Computed values

compound  symmetry  functional  result
bismuth antimonide  Pmma  r2SCAN+rVV10  electric field gradient Vzz at Bi 13.3 ×10²¹ V/m²; EFG asymmetry parameter η at the Bi site 0.02; absolute value of eQV_zz/h at the bismuth nucleus 136 MHz; highest ν_NQR(Bi) 22.7 MHz; electric field gradient Vzz at Sb 7.56 ×10²¹ V/m²; EFG asymmetry parameter η at the Sb site 0.31
Ru4InSn6  I-42m  DFT-r2SCAN  electric field gradient Vzz at Ru 10.4 ×10²¹ V/m²; EFG asymmetry parameter η at the Ru site 0.27; absolute value of eQV_zz/h at the ruthenium nucleus 115 MHz; highest ν_NQR(Ru) 34.1 MHz; electric field gradient Vzz at In 11.6 ×10²¹ V/m²; EFG asymmetry parameter η at the In site 0.00
C₁₀H₈CaF₄O₆  C2/c  r2SCAN+rVV10  electric field gradient Vzz at Ca 1.96 ×10²¹ V/m²; EFG asymmetry parameter η at the Ca site 0.82; absolute value of eQV_zz/h at the calcium nucleus 1.94 MHz; highest ν_NQR(Ca) 0.385 MHz
Tl2TcBr2F4  C2/m  r2SCAN+rVV10  electric field gradient Vzz at Br 28.7 ×10²¹ V/m²; EFG asymmetry parameter η at the Br site 0.13; absolute value of eQV_zz/h at the bromine nucleus 214 MHz; highest ν_NQR(Br) 107 MHz; electric field gradient Vzz at F 10.7 ×10²¹ V/m²; EFG asymmetry parameter η at the F site 0.14
Sr₂SnSi₂  Cmmm  DFT-r2SCAN  electric field gradient Vzz at Si -2.38 ×10²¹ V/m²; EFG asymmetry parameter η at the Si site 0.45
BaNi5P2  Immm  DFT-r2SCAN  electric field gradient Vzz at Ba -12.3 ×10²¹ V/m²; EFG asymmetry parameter η at the Ba site 0.45; absolute value of eQV_zz/h at the barium nucleus 70.4 MHz; highest ν_NQR(Ba) 36.4 MHz; electric field gradient Vzz at P -1.95 ×10²¹ V/m²; EFG asymmetry parameter η at the P site 0.49
Mg8AuGa2  C2/m  DFT-r2SCAN  electric field gradient Vzz at Ga 2.50 ×10²¹ V/m²; EFG asymmetry parameter η at the Ga site 0.78; absolute value of eQV_zz/h at the gallium nucleus 10.4 MHz; highest ν_NQR(Ga) 5.68 MHz
Na₂Gd₂Ti₃O₁₀  I4/mmm  DFT-r2SCAN  electric field gradient Vzz at Na -0.61 ×10²¹ V/m²; EFG asymmetry parameter η at the Na site 0.00; absolute value of eQV_zz/h at the sodium nucleus 1.54 MHz; highest ν_NQR(Na) 0.768 MHz; electric field gradient Vzz at Gd 4.06 ×10²¹ V/m²; EFG asymmetry parameter η at the Gd site 0.00
YCo2GeB  I4mm  DFT-r2SCAN  electric field gradient Vzz at Y -3.77 ×10²¹ V/m²; EFG asymmetry parameter η at the Y site 0.00; electric field gradient Vzz at Co 1.63 ×10²¹ V/m²; EFG asymmetry parameter η at the Co site 0.17; absolute value of eQV_zz/h at the cobalt nucleus 16.6 MHz; highest ν_NQR(Co) 3.54 MHz
Ti₄V₂Ge₃C₃  C2/c  DFT-r2SCAN  electric field gradient Vzz at V -0.78 ×10²¹ V/m²; EFG asymmetry parameter η at the V site 0.81; absolute value of eQV_zz/h at the vanadium nucleus 0.978 MHz; highest ν_NQR(V) 0.195 MHz
Au₃InSn₂  I4/mmm  DFT-r2SCAN  electric field gradient Vzz at In -1.33 ×10²¹ V/m²; EFG asymmetry parameter η at the In site 0.00; absolute value of eQV_zz/h at the indium nucleus 24.9 MHz; highest ν_NQR(In) 4.15 MHz; electric field gradient Vzz at Sn -1.51 ×10²¹ V/m²; EFG asymmetry parameter η at the Sn site 0.00
CoPt3  P4/mmm  DFT-r2SCAN  electric field gradient Vzz at Co -6.40 ×10²¹ V/m²; EFG asymmetry parameter η at the Co site 0.00; absolute value of eQV_zz/h at the cobalt nucleus 65.0 MHz; highest ν_NQR(Co) 13.9 MHz
LuYN2  R-3m  DFT-r2SCAN  electric field gradient Vzz at N -0.022 ×10²¹ V/m²; EFG asymmetry parameter η at the N site 0.00; absolute value of eQV_zz/h at the nitrogen nucleus 0.011 MHz; highest ν_NQR(N) 0.008 MHz
YScO₂S  P4mm  DFT-r2SCAN  electric field gradient Vzz at O 0.84 ×10²¹ V/m²; EFG asymmetry parameter η at the O site 0.46; absolute value of eQV_zz/h at the oxygen nucleus 0.522 MHz; highest ν_NQR(O) 0.151 MHz; electric field gradient Vzz at S -0.64 ×10²¹ V/m²; EFG asymmetry parameter η at the S site 0.00
Ag₂HgGeSe₂S₂  Fmm2  r2SCAN+rVV10  electric field gradient Vzz at Se 28.5 ×10²¹ V/m²; EFG asymmetry parameter η at the Se site 0.98; electric field gradient Vzz at S 11.9 ×10²¹ V/m²; EFG asymmetry parameter η at the S site 0.42; absolute value of eQV_zz/h at the sulfur nucleus 19.9 MHz; highest ν_NQR(S) 10.3 MHz
CsLiPtBr6  P312  r2SCAN+rVV10  electric field gradient Vzz at Cs -7.31 ×10²¹ V/m²; EFG asymmetry parameter η at the Cs site 0.00; absolute value of eQV_zz/h at the cesium nucleus 0.606 MHz; highest ν_NQR(Cs) 0.130 MHz; electric field gradient Vzz at Li 0.022 ×10²¹ V/m²; EFG asymmetry parameter η at the Li site 0.00
NbNi₂Rh₆  C2/m  DFT-r2SCAN  electric field gradient Vzz at Nb -1.80 ×10²¹ V/m²; EFG asymmetry parameter η at the Nb site 0.37; absolute value of eQV_zz/h at the niobium nucleus 13.9 MHz; highest ν_NQR(Nb) 2.29 MHz; electric field gradient Vzz at Ni 0.92 ×10²¹ V/m²; EFG asymmetry parameter η at the Ni site 0.62
BaRhBN  P4/nmm  DFT-r2SCAN  electric field gradient Vzz at Ba 9.78 ×10²¹ V/m²; EFG asymmetry parameter η at the Ba site 0.00; absolute value of eQV_zz/h at the barium nucleus 55.8 MHz; highest ν_NQR(Ba) 27.9 MHz; electric field gradient Vzz at Rh -1.01 ×10²¹ V/m²; EFG asymmetry parameter η at the Rh site 0.00
Fr₂Cu₂Cl₅  Imma  r2SCAN+rVV10  electric field gradient Vzz at Fr -5.02 ×10²¹ V/m²; EFG asymmetry parameter η at the Fr site 0.72
Rb2PdBrCl3  Amm2  r2SCAN+rVV10  electric field gradient Vzz at Rb 1.63 ×10²¹ V/m²; EFG asymmetry parameter η at the Rb site 0.65; absolute value of eQV_zz/h at the rubidium nucleus 5.25 MHz; highest ν_NQR(Rb) 2.81 MHz; electric field gradient Vzz at Br 39.6 ×10²¹ V/m²; EFG asymmetry parameter η at the Br site 0.12
K₂TcN₃  Cmcm  DFT-r2SCAN  electric field gradient Vzz at K -1.10 ×10²¹ V/m²; EFG asymmetry parameter η at the K site 0.64; absolute value of eQV_zz/h at the potassium nucleus 1.60 MHz; highest ν_NQR(K) 0.853 MHz; electric field gradient Vzz at Tc 3.98 ×10²¹ V/m²; EFG asymmetry parameter η at the Tc site 0.89
MgGa2Sn2  P4/mbm  DFT-r2SCAN  electric field gradient Vzz at Mg 1.08 ×10²¹ V/m²; EFG asymmetry parameter η at the Mg site 0.00; absolute value of eQV_zz/h at the magnesium nucleus 5.19 MHz; highest ν_NQR(Mg) 1.56 MHz; electric field gradient Vzz at Ga -3.63 ×10²¹ V/m²; EFG asymmetry parameter η at the Ga site 0.64
Hf₄C₂N  C2/m  DFT-r2SCAN  electric field gradient Vzz at C 0.27 ×10²¹ V/m²; EFG asymmetry parameter η at the C site 0.91; electric field gradient Vzz at N -1.80 ×10²¹ V/m²; EFG asymmetry parameter η at the N site 0.08; absolute value of eQV_zz/h at the nitrogen nucleus 0.891 MHz; highest ν_NQR(N) 0.686 MHz
Y₃GaOS  P2₁/m  DFT-r2SCAN  electric field gradient Vzz at Ga -7.48 ×10²¹ V/m²; EFG asymmetry parameter η at the Ga site 0.63; absolute value of eQV_zz/h at the gallium nucleus 30.9 MHz; highest ν_NQR(Ga) 16.5 MHz; electric field gradient Vzz at O 0.44 ×10²¹ V/m²; EFG asymmetry parameter η at the O site 0.25